{"compound": "Ni₂Hf₂Mg(1 0 0)", "space_group": "P4/mbm", "system": "slab thickness = 14.4 Å", "method": "rMS-RPBEl", "work function [eV]": 3.7}
{"compound": "BiCaBa₂O₆(112̄0)", "space_group": "R3̄", "system": "slab thickness = 9.2 Å", "method": "r2SCAN meta-GGA", "work function [eV]": 6.1}